Pd5Te (C2/m) was studied in HSEsol, where its calculated band gap equals 0.0 eV. Measurements on Pd5Te (phase not stated) find a band gap of 0 eV (a metal, no gap). Within HSEsol, MgZnGa (P-6m2) is found to have a calculated band gap of 0.0 eV. InAu$_{2}$Ni (I4/mmm, no. 139) was studied in HSE06, where its calculated band gap equals 0.0 eV. Within r2SCAN, the (0 1 0) surface of CdMgS$_{2}$ (Cm, no. 8) (8.1 Å thick film) is found to have a calculated band gap of 3.0 eV. A film, in (11$\bar{2}$0) orientation, of NiCo$_{2}$Ir (t ≈ 8 Å, outermost Co atoms replaced with Ru) was studied in HSE06, where its calculated band gap equals 0.0 eV. The (1 0 0) surface of FeCuCa$_{2}$O$_{3}$S (P4/nmm, no. 129) (5.6 Å thick film) was studied in HISS (remark: doubtful: the run may have ended in a false, metastable or unconverged electronic or spin state), where its calculated band gap equals 0.0 eV. Within BEEF-vdW, the (1 0 0) surface of ZnMg$_{2}$N$_{2}$ (C2/m, no. 12) (9.3 Å thick film) is found to have a calculated band gap of 1.0 eV. Within r2SCAN+SOC, the (11$\bar{2}$0) surface of ScY$_{2}$N$_{3}$ (P$\bar{3}$m1, no. 164) (6.7 Å thick film) is found to have a calculated band gap of 1.5 eV.